Task: estimate the HSE06 result for Li on Ga's site next to Zn on Ga's site in wurtzite GaN (space group P63mc) (net spin 1 μB at charge -2 and 0 μB at charge -3) (remark: the pair isn't bound at some charges; such values missed their lab check).
Answer: lattice relaxation energy in charge state -2, starting from the relaxed structure of charge state -3 0.62 eV, Huang–Rhys factor S for relaxation in charge state -2 from the geometry of charge state -3 15, 1D effective phonon energy ħΩ, charge -2, -2/-3 CCD 36 meV, lattice relaxation energy in charge state -3, starting from the relaxed structure of charge state -2 0.73 eV, Huang–Rhys factor S for relaxation in charge state -3 from the geometry of charge state -2 16 and 1D effective phonon energy ħΩ, charge -3, -2/-3 CCD 42 meV

Q: What does ωB97M-V with measured sublimation enthalpies give for the reaction MoO2F2(g) + 1/3 CH3CH(CH3)OH(g) → Mo(s) + CO2(g) + 1/3 H2O(g) + 2 HF(g) (remark: this method missed its lab check)?
A: The 298 K reaction enthalpy is -0.04 eV.

Task: estimate the r²SCAN result for substitutional Si_(1−x)Ti_x (Fd-3m, x = 3.12%, [Ti] = 1.5×10²¹ cm⁻³) (neutral dopants in a periodic supercell, undoped r2SCAN lattice parameters, without SOC) (remark: not checked against measurements).
Answer: mean energy of the Ti d level in the valence band (above the valence band edge) -0.49 eV, bottom of the Ti d level in the valence band (above the valence band edge) -1.28 eV, top of the Ti d level in the valence band (above the valence band edge) -0.080 eV, filling of the Ti d level in the valence band 100 % and share on Ti of the Ti d level in the valence band 34 %

Task: estimate the r2SCAN ΔSCF on r2SCAN+rVV10 geometries result for a surface O atom (bonded to 4 Zn; 0.1 Å below the adsorbate-free surface's top heavy atom) beside the adsorbed product of the step WF6 → WF5* + F* on pristine (10-10)-oriented slab of wurtzite-phase ZnO (coverage = 0.75/nm2) (remark: its lab check passed, but had no case like this; the product may have lower forms).
Answer: O 1s binding energy (referenced to the vacuum level of the adsorbate-free surface, calibrated to one measured line) 535.12 eV, O 1s BE shift from the substrate signal -0.35 eV, initial-state contribution to the O 1s core-level shift relative to the substrate peak -0.49 eV and screening component of the substrate-referenced oxygen 1s binding-energy shift 0.14 eV

Task: estimate the transition-state theory with Eckart tunneling on r2SCAN-D4//ωB97X-D3(BJ) result for the gas-phase abstraction Ru(CH2CHCHCH2)(PhEt) + NH2 → Ru(cyclo[C(CHCH3)CHCHCHCHCH])(CH2CHCHCH2) + NH3 (PhEt: ethylbenzene) (remark: not checked against measurements).
Answer: log10(k∞/cm³ molecule⁻¹ s⁻¹) at 100 °C -13.6, log10(k∞/cm³ molecule⁻¹ s⁻¹) at 200 °C -13.5, log10(k∞/cm³ molecule⁻¹ s⁻¹) at 300 °C -13.5 and log10(k∞/cm³ molecule⁻¹ s⁻¹) at 400 °C -13.4

Q: What does r2SCAN+rVV10 give for Nb_6 on single-layer MoSe2 (lowest-energy flat-lying configuration)?
A: The smallest Nb-Nb separation within the cluster is 2.22 angstrom, the shortest bond length to surface Se is 2.57 angstrom, the sum of the Bader charges of the cluster atoms is 1.67 e, the Σm_Hirshfeld over the cluster atoms (spin only) is 0.1 Bohr magnetons and the cluster adhesion energy referenced to the unrelaxed gas-phase cluster in its supported shape (positive means bound) is 5.19 eV.

Q: What does r²SCAN give for a Ga atom (bonded to 5 O; 3.97 Å from the defect) at interstitial H (charge -1; as a hydroxyl; nearest metals Ga at 2.6 Å, In at 2.7 Å, Ga at 2.8 Å, Ga at 2.9 Å and Ga at 3.2 Å) in amorphous In-Ga oxide (In:Ga = 1:5) (remark: not checked against measurements; a learned potential made the glass; metals trap two of the electrons, and in HSE06 such forms are almost never as stable as charge +1; includes a lasting rearrangement of the glass; without the cell's charged background, about 0.2 eV higher per unit of positive charge; with the core hole its sign may differ)?
A: The initial-state gallium 1s core-electron binding energy minus its mean value in the film without defects is -0.28 eV and the initial-state Ga 1s core-level shift (CLS) from the same atom's binding energy in the pristine structure is 0.15 eV.

Q: What does r2SCAN-D4//ωB97X-D3(BJ) give for gaseous IrCp(vtms)(CO) (name: carbonyl(cyclopentadienyl)(vinyltrimethylsilane)iridium) (remark: not checked against measurements)?
A: The ionisation energy (vertical) is 7.37 eV and the adiabatic ionization potential is 6.88 eV.

Q: What does HSE06 on r2SCAN geometries give for Si_P at the In core of the 30° Shockley partial dislocation in indium monophosphide (space group No. 216) (Burgers vector 1/6⟨112⟩, line along ⟨110⟩, glide plane (111), core structure: glide set, with its core atoms paired along the line, one defect per 16.7 Å of line) (remark: the same calculation in r2SCAN missed its lab check in Si; includes the potential of a charged line, which depends on the cell)?
A: The dislocation binding energy (positive = attractive), EF at 65% of the gap above the VBM, charge +1 at the core and -1 in the bulk is 0.55 eV and the segregation energy to the dislocation for charge state -1, sign chosen so that positive means attraction is 0.15 eV.

Q: What does r2SCAN+rVV10 give for ZnO in the flat-layer P6_3/mmc-type hexagonal structure (planarity imposed), cation sites 12.5% occupied by In and 6.25% vacant for charge neutrality (stress-free, Zn39In6O48 SQS supercell, one configuration)?
A: The V per cation is 23.14 Å3 and the c-to-a ratio is 1.312.

Q: What does r²SCAN give for Au on Ti's site in rutile TiO2 (space group P42/mnm) (net spin 0 μB at charge -1 and 1 μB at charge -2) (remark: depends on the cell's size; a lower state was found; such energies were too low in their lab check)?
A: The E_opt (vertical), electron photoionization to the conduction band from charge -2 is 1.47 eV.

Q: What does PBEsol at r2SCAN's lattice give for W on In's site next to interstitial O in bixbyite In2O3 (space group Ia-3) (charge +1, C1 symmetry)?
A: The O–W bond length at the defect is 1.838 angstrom.

Q: What does r²SCAN give for scandium-site platinum (Pt_{Sc}) in ScAl7N8 (space group No. 8) (atomically ordered alloy)?
A: The Bader charge of the Pt atom in charge state -3 is -0.67 e.

Q: What does HSE06 + transition-state theory with r2SCAN prefactors give for an O vacancy binding two H atoms in amorphous In-Ga-Zn-O (In:Ga:Zn = 3:1:2) (averaged across sites) (remark: a learned potential made the glass; not checked against measurements; in r2SCAN it would probably ionise first at some sites; a larger cell would probably lower r2SCAN's barrier at some sites)?
A: The lg of the lowest-barrier 2 metal–H → metal–H + hydroxyl rate in s⁻¹, 0 charge state, 100 °C is -1.9 and the lg of the lowest-barrier 2 metal–H → metal–H + hydroxyl rate in s⁻¹, 0 charge state, 250 °C is 2.3.

Q: What does HSE06 give for Y on Al's site next to Zn on Al's site in wurtzite AlN (space group P63mc) (in its lowest form at each charge) (remark: its two charges lie on unlike sites or axes; not checked against measurements)?
A: The trap level Et − Ev (0/−1) is 1.06 eV, the pressure coefficient of the (0/-1) charge transition level with respect to the valence band edge is 6 meV/GPa and the shift per unit pressure of the (0/-1) trap depth measured from the conduction band edge, EC − ET is 38 meV/GPa.

Task: estimate the rev-vdW-DF2 result for Al(N(CH3)2) adsorbed on Al/Cu-terminated η2-CuAl(001) (axes b < c < a) (remark: this method missed its lab check).
Answer: formation energy w.r.t. Al(s) + CH4(g) + NH3(g) + H2(g) 0.63 eV

Task: estimate the r2SCAN+rVV10 on rescaled PBEsol geometries result for the (3 3 -2)-oriented surface of moly disilicide (C11b-type, unreconstructed (110) vicinal, most stable edge termination (PBEsol, chemical potentials at midpoint), lowest-coordinated atom Si (CN = 5), Si-rich by 1 atom per step period relative to stoichiometry) (remark: not checked against measurements).
Answer: E_surf (chemical potentials midway between the pure elements' limits) 2.61 J m-2

Task: estimate the r²SCAN result for an Nb atom dissolved interstitially in amorphous Ti38B25N37 (initially placed in the largest voids and relaxed, averaged over sites) (remark: not checked against measurements; a learned potential made the glass; the glass settled further at some sites).
Answer: solution energy with bulk niobium as the reference state -0.45 eV

Task: estimate the r²SCAN result for an O atom (bonded to 3 Zn at 1.86 to 1.91 Å) in amorphous gallium zinc oxide with an atomic Ga:Zn ratio of 1:2 (quenched structure 6, no defects) (remark: such values missed their lab check; a learned potential made the glass).
Answer: oxygen-17 quadrupolar coupling C_Q 4.05 MHz and quadrupole asymmetry parameter η 0.16

Task: estimate the r²SCAN result for Ti_i in CDO (SiCOH), CH3/Si = 2/3 (q = +2, average of the lowest-energy sites of the cells) (remark: the glass is a bond-switching model).
Answer: q_Bader(Ti) 1.61 e and net spin magnetization 2 Bohr magnetons

Task: estimate the HSE06 ΔSCF on r2SCAN+rVV10 geometries result for a C atom (bonded to 2 H, O and C) of intact adsorbed EtOH on HfO2(001) (monoclinic, aminated, 3.8 bridging NH2 + 3.8 bridging OH per nm²) (coverage = 0.95/nm2) (remark: not checked against measurements; the surface is metastable, as it has a lower form).
Answer: C 1s binding energy shift relative to gas-phase C2H5OH (C bonded to 2 H, O and C) -0.53 eV

Task: estimate the GGA-PBEsol result for a single adatom of Pd at a step of type A (square microfacet) on Rh(111) (remark: the same calculation in r2SCAN+rVV10 missed its lab check on barriers).
Answer: activation energy for adatom hopping on the upper terrace 0.133 eV, diffusion barrier for hopping along the lower step edge 0.544 eV, downhill hopping barrier across the step, from the upper edge 0.600 eV, EES (hopping), descent saddle relative to terrace saddle 0.490 eV, push-out barrier for step descent, from the upper edge 0.793 eV and Ehrlich–Schwoebel barrier for exchange (step-descent saddle energy minus terrace saddle energy) 0.683 eV

Q: What does ωB97X-D3(BJ) give for gaseous As(SMe)3⁻ (doublet, anion of: tris(methanethiolato)arsine)?
A: The distance from the As centre to the nearest ligand S atom is 2.237 angstrom, the maximum centre-to-ligand As–S distance is 2.849 angstrom, the smallest S–As–S bond angle is 97 ° and the largest S–As–S bond angle is 101 °.

Q: What does PW6B95-D3(BJ)//ωB97X-D3(BJ) give for the gas-phase abstraction Rh(CH3NC(CH3)NCH3)(CO)2 + CH3 → Rh(CH3NC(CH3)NCH2)(CO)2 + CH4 (Me-amd: N,N'-dimethylacetamidinate) (remark: the same calculation in ωB97M-V missed its lab check on activation energies)?
A: The Δ‡H at 298 K (doublet PES, referenced to separated reactants) is 18.7 kJ mol⁻¹.